{"formula": "ordered WS0.5Se1.5", "sg": "P3m1", "case": "neutral S self-interstitial (S_i), calculated in a cell of 24 atoms", "xc": "HSE06@PBE", "computed widest gap near the Fermi level [eV]": 1.018, "computed gap between filled and empty levels [eV]": 1.018}
{"formula": "gallium(II) sulfide", "case": "atomically thin sheet", "xc": "DFT-PBE", "computed widest gap near the Fermi level [eV]": 2.347, "computed gap between filled and empty levels [eV]": 2.347}